First-principles data

monoclinic Bi3 Ga1 Se3 Te3 (No. 6)
functional: r²SCAN+rVV10
harmonic mean of the directional hole effective masses: 0.283 m0

Ba2Sr2P2O (I4/mmm)
functional: DFT-r2SCAN
harmonic mean of the directional hole effective masses: 0.357 m0